GaInN2 (Cm) | PBE (remark: doubtful: the gap is so narrow that the bands may be inverted) | electron band mass: 0.04 mₑ
CaZn2P2 (P-3m1), +2% biaxial strain in the (0001) plane | LDA | electron band mass: 0.31 mₑ
wurtzite MgTe, (0001) biaxial strain, ε = -1.5% | PBE | electron band mass: 0.17 mₑ
MoVTaO8 (Cm, No. 8) | PBEsol | electron band mass: 1.12 mₑ
ordered Sc0.5In0.5N (Pm, No. 6) | SCAN | electron band mass: 0.38 mₑ
ordered Zr0.5Ti0.5O2 (P21, No. 4) | PBE (remark: doubtful) | electron band mass: 3.89 mₑ
SnGe2SiO8 (C2/m, No. 12), (001) biaxial strain, ε = +0.5% | PBEsol+D3 | electron band mass: 0.25 mₑ
Al2BeP2S (P-6m2, No. 187) | PBE | electron band mass: 0.36 mₑ
Zr6SiGeO16 (C2, No. 5), at the lattice parameters of Zr6TiGeO16 | PBE (remark: doubtful) | electron band mass: 1.67 mₑ
Mg2H2SnO5 (Imm2, No. 44) | PBE+D3(BJ) | electron band mass: 0.47 mₑ
CdF2 (P6222) | PBEsol | electron band mass: 0.60 mₑ [experimental value: CdF2 (Fm-3m): electron mass = 0.4 m_e]
CrNaSe2 (C2/m, No. 12), pressure: 1 GPa | PBE (remark: not the ground state) | electron band mass: 0.50 mₑ
YScSi2O7 (C2) | PBE | electron band mass: 2.02 mₑ
ordered MgSe0.25Te0.75 (R3m, No. 160) | TPSS | electron band mass: 0.22 mₑ
In2Sc5YN8 (R3m, No. 160), uniaxial [11-20] strain of +1.5% | PBE (remark: doubtful) | electron band mass: 0.46 mₑ
InAlLi2Te4 (I-4, No. 82) | PBEsol+D3(BJ) (remark: doubtful) | electron band mass: 0.24 mₑ